Q: What does PET-MAD-S 1.6 (machine-learned potential) give for Nb3Mo3PtAl in Pmm2 (-2.25% biaxial strain in the (100) plane)?
A: The V/N is 15.8 A^3/atom.

Q: What does PBEsol give for NbP (niobium phosphide) in I4_1md ((001) plane strained biaxially by +3%)?
A: The V/N is 16.1 A^3/atom.